How well do first-principles methods describe Zr6Co16Ge7 (Fm-3m)?

Lattice constant a. Experiment gives 11.628 Å (Mg6Cu16Si7 type) and 11.625 Å (Mg6Cu16Si7 type). Calculations give 11.57 Å with DFT (PBE).